Computed values

[PET-OMAD-S (machine-learned potential)] defect chalcopyrite HgGa2Te4 [I-4]: V/N = 31.3 Å³ per atom
[DFT (r2SCAN)] tetragonal InAlP2 [P-4m2, tetragonal]: V/N = 23.0 Å³ per atom